Computed values

crystal & symmetry & theory & result \\
\hline
NaAgCl4 & P21/c & r2SCAN+rVV10 & crystallographic density D_x 3.13 g/cm³; energy relative to the most stable decomposition products 17 meV atom⁻¹; cohesive energy 2.61 eV atom⁻¹ \\
Ga2Si2O7 & P2_1/c & r2SCAN+rVV10 & crystallographic density D_x 4.28 g/cm³; energy relative to the most stable decomposition products 27 meV atom⁻¹; cohesive energy 5.82 eV atom⁻¹ \\
Ba3Cr4SbP8O32 & P1 & r2SCAN+U & crystallographic density D_x 3.92 g/cm³; energy relative to the most stable decomposition products 58 meV atom⁻¹ \\
Hf7TiO16 & Fm-3m & r2SCAN0 & crystallographic density D_x 10.28 g/cm³; energy relative to the most stable decomposition products 117 meV atom⁻¹ \\